Computed values

Calculations on an isolated slab with 6 metal-atom layers built from bulk ferroelectric Pca21 Hf0.5Zr0.5O2 in the (100) orientation (polar axis along c, Hf and Zr occupying alternate planes, 1×2 surface supercell, bare, 2 Sm dopant(s) on Hf sites + 1 O vacancy per 51 Å², dopants in the central layers of the film) with r2SCAN+rVV10 (remark: not checked against measurements; the doped film is only metastable) yield a mean effective co-ordination number of samarium of 6.15, a mean Sm bond distance of 2.297 Å, a mean Bader charge q_B of samarium of 2.10 e, a minimum Sm–Sm separation of 3.66 Å, a d_min(Sm–V_O) of 2.01 Å and a mean bond-vector change far from the dopant atoms of 0.13 Å.

With RPBE on r2SCAN geometries, we obtain for substitutional platinum on an ruthenium site in a-Ru70Ta30 (averaged over sites) (remark: not checked against measurements; a learned potential made the glass) a substitution energy relative to bulk Pt and bulk Ru of -0.41 eV.

With DFT (r2SCAN), we obtain for the S–Ge complex (S_N–Ge_Al) in AlN (charge 0, atom: S with 3 Al at 2.22 to 2.25 Å and 1 Ge at 2.49 Å, part of the defect) a QTAIM atomic charge of S in the ground state of -1.56 e.

Calculations on the removal of one surface atom as Rh(g) on bare Rh(111) following oxygen adsorption, 24.1 × 10¹⁴ cm⁻² O added (simulation cell with a 0.75 nm² cross-section parallel to the surface) with RPBE//r2SCAN+rVV10 (remark: not checked against measurements; a rebuilt layer, which a real surface needn't reach; an upper bound; r2SCAN+rVV10's magnetism here may be an artefact) yield a lowest-energy removal cost among the sites examined, any ligands taken off the surface of 5.00 eV.

Calculations on an O atom (bonded to 2 In and 2 Zn at 1.98 to 2.21 Å) in amorphous InGaZnO_x (In/Ga/Zn molar ratio 3/2/1) (quenched sample no. 6, free of defects) with DFT (r2SCAN) (remark: such values missed their lab check; a learned potential made the glass) yield a NQCC C_Q for ¹⁷O of -1.85 MHz and an asymmetry parameter η of the electric field gradient tensor of 0.60.

With r2SCAN-D4/SMD//B3LYP-D4, we obtain for the aqueous oxidation of the Si-B bond of SiH2(OH)-BH3⁻ (a cluster model of boron-doped silicon) by H2SO5 (microsolvated by 3 additional waters, 1 M etchant with its components preassociated, oxidation via a stepwise route) (remark: this method missed its lab check; in ωB97M-V/SMD it lies below a neighboring minimum, so is no barrier from that side) a ΔG(separated reactants → H-transfer TS3) at 25 °C of -19.0 kJ mol⁻¹.

With optB86b-vdW on r2SCAN geometries, we obtain for Ag on Ti's site in Ti2AlN in P63/mmc (remark: not checked against measurements) a heat of solution of silver (references: bulk Ag and bulk Ti) of 3.29 eV.

Calculations on aqueous scission of the Si-Si bond in SiH(OH)-Si by water, assisted by H3PO4, on the edge of a 10-atom silicon cage terminated with H, a cluster model of Si (100) (plus 3 explicit H2O, etchant conc. 1 M, proceeding associatively) with ωB97M-V/C-PCM//B3LYP-D4 (remark: this method missed its lab check; in ωB97M-V/SMD it lies below a neighboring minimum, so is no barrier from that side) yield a G_rel of the 1st TS (Si–O formation with 2-fold H transfer, 25 °C, separated reactants as reference) of 96.2 kJ mol⁻¹.

Calculations on diffusion of the Zn_Ni-V_Ni complex in Ni (path: the lowest for long-range travel) with RPBE (remark: this method missed its lab check) yield a lowest eigenvalue of the saddle-point elastic dipole tensor relative to the orientation-averaged ground state (positive for lattice expansion) of -1.1 eV, a middle principal value of the elastic dipole difference between the transition state and the orientational average of the ground state, positive for expansion of 0.0 eV and a largest eigenvalue of ΔP_ij = P_ij(saddle) − ⟨P_ij(ground state)⟩ averaged over orientations (positive for lattice expansion) of 7.3 eV.

Calculations on a surface O atom (bonded to H and 3 La; donating an H bond to Cl; 0.4 Å above the adsorbate-free surface's top heavy atom) beside reacted HCl (split into Cl (on La) and H (on O)) on La2O3(0001) (hexagonal phase, clean surface) (adsorbate coverage of 0.83 per nm²) with r2SCAN on r2SCAN+rVV10 geometries (remark: other products may be lower; a little less sure, as it converged slowly) yield a Bader charge on O in the core-hole state, including the charge of the hole of -0.86 e.

Calculations on an O vacancy with added NH near the interface of amorphous SiO2 on amorphous InGaZnO4 (2.2 Å into the amorphous InGaZnO4 from interface 1) with TASK (remark: one site in one model; one charge is only metastable; the glass itself may hold the carrier; the same calculation in HSE06 missed its lab check) yield a trap energy E_T − E_V for the +1/0 transition, with respect to the a-InGaZnO4 valence band of -0.07 eV.

Calculations on Cr_1 on Fe(100) with RPBE (remark: the same calculation in r2SCAN+rVV10 missed its lab check on metal adatoms; functionals disagree on its spin) yield an E_ads (vs. isolated atom, negative = bound) of -2.709 eV.

With binary-encounter-Bethe (BEB) theory on G0W0 levels//ωB97X-D3(BJ), we obtain for gaseous CrOBr3 (name: tribromooxochromium) (remark: not checked against measurements) a total electron-impact ionization cross section Q_ion(100 eV) of 16.3 Å², a total electron-impact ionization cross section Q_ion(200 eV) of 12.8 Å², a total electron-impact ionization cross section Q_ion(500 eV) of 7.53 Å² and a total electron-impact ionization cross section Q_ion(1000 eV) of 4.57 Å².

Calculations on gaseous WO2F2 (name: difluorodioxotungsten) with binary-encounter-Bethe (BEB) theory on G0W0 levels//ωB97X-D3(BJ) (remark: not checked against measurements) yield a maximum total electron-impact ionization cross section of 9.15 Å² and an E(σ_max) for electron-impact ionization of 105 eV.

With rev-vdW-DF2, we obtain for HCOOH adsorbed on Ru(0001) with a precoverage of 5.9 CH3 nm⁻² (1.02 nm² of surface per periodic cell) (remark: this method missed its lab check on clean surfaces) an E_ad (negative = bound) of -0.70 eV and an adsorption energy penalty vs. the clean surface (positive = weaker binding) of 0.14 eV.

With ωB97M-V/C-PCM//B3LYP-D4, we obtain for the aqueous cleavage of the Al-O bond of AlF2(H2O)-OAl(OH)2(H2O) (a cluster model of Al2O3) by water (3 further explicit waters, in pure water, hydrolysis) (remark: this method missed its lab check; includes the metal's uptake of water; the metal may hold too few waters; forms with a further bridge, which can be much lower, were left out) a Gibbs free energy change from the separated reactants to the product complex at 25 °C of -38.7 kJ mol⁻¹.